Formula & Space group & Case & Theory & Result & experiment \\
\hline
WN & P63/mmc & - & GGA-PBE & density of states within about 0.2 eV of the Fermi energy 0.394 states/eV per atom; mean magnitude of the group velocity on the Fermi surface 8.097 10⁵ m/s & - \\
H2NiO2 & P-3m1 & sheet, 2 layers & HSE & computed E_gap 3.11 eV & H2NiO2 (P-3m1): optical gap = 3.7 eV (approximate, p-type, discharged electrode material, optical absorption) \\